crystal	space group	functional	remark	ΔH<sub>mix</sub> relative to ScNbS<sub>4</sub> (P2/c) and InNbS<sub>4</sub> (P2/c) [meV atom⁻¹]
monoclinic Nb<sub>2</sub>InScS<sub>8</sub>	P2	LDA	doubtful: the cell and its end members may not have kept one structure	7.109